Simulation summary

We ran r²SCAN on Ni$_{7}$Pt$_{3}$ [C2/m] (remark: metallic, and in good metals electrons carry most of the heat) and found that its K/G is 2.38, its compressional wave velocity is 5.06 km s⁻¹, its transverse sound velocity is 2.63 km s⁻¹, its average sound speed v$_{avg}$ is 2.94 km s⁻¹, its T$_{Debye}$ is 381 K and its minimum lattice thermal conductivity κ$_{min}$ is 1.1 W/m·K.

We ran r²SCAN+U on LuFeO$_{3}$ [P6$_{3}$cm] and found that its K/G is 2.23, its compressional wave velocity is 6.09 km s⁻¹, its transverse sound velocity is 3.23 km s⁻¹, its average sound speed v$_{avg}$ is 3.61 km s⁻¹, its T$_{Debye}$ is 469 K and its minimum lattice thermal conductivity κ$_{min}$ is 1.3 W/m·K.

We ran r²SCAN on Ca$_{4}$PdN [C2/c] (remark: metallic, and in good metals electrons carry most of the heat) and found that its K/G is 1.98, its compressional wave velocity is 4.77 km s⁻¹, its transverse sound velocity is 2.62 km s⁻¹, its average sound speed v$_{avg}$ is 2.92 km s⁻¹, its T$_{Debye}$ is 296 K and its minimum lattice thermal conductivity κ$_{min}$ is 0.65 W/m·K.

When Sc$_{4}$Cu$_{2}$AgGa [R$\bar{3}$m] is calculated with r²SCAN (remark: metallic, and in good metals electrons carry most of the heat), the K/G is 2.28, the compressional wave velocity is 5.14 km s⁻¹, the transverse sound velocity is 2.70 km s⁻¹, the average sound speed v$_{avg}$ is 3.02 km s⁻¹, the T$_{Debye}$ is 342 K and the minimum lattice thermal conductivity κ$_{min}$ is 0.85 W/m·K.